DFT results

HSE06 on r2SCAN geometries run on low-density a-InGaZnO4 (ρ = 4.75 g/cm³), Ga atom (bonded to 4 O at 1.81 to 1.90 Å) (the higher in coupling of 2 such), quenched structure 1, no defects (remark: such values missed their lab check; a learned potential made the glass; the sign means little, as η is near 1) finished: quadrupole coupling C_Q of ⁷¹Ga = 18.5 MHz